Computed values

DFT (r2SCAN) predicts that Mg5InGa [P4/mmm] has a heat of formation of -0.13 eV per atom.

DFT (r2SCAN) predicts that CsSbP2S6 [P21] has a heat of formation of -0.60 eV per atom.

DFT (r2SCAN) predicts that Mg11NiCu8Sn10 [R3m] (spin polarisation off) has a heat of formation of -0.18 eV per atom.

hybrid DFT (HSE06) gives CsLaNb2O7 [P4/mmm] a heat of formation of -2.94 eV per atom.

DFT (r2SCAN) predicts that KHf3P4 [R-3m] has a heat of formation of -1.19 eV per atom.

DFT (r2SCAN) predicts that La4Bi2O6(SO4)Se2 [Pc] has a heat of formation of -2.55 eV per atom.

hybrid DFT (HSE06) predicts that KSbS2 [C2/c] has a heat of formation of -0.80 eV per atom.

r2SCAN+rVV10 predicts that Ra2ZrSe4 [Pbam] has a heat of formation of -1.93 eV per atom.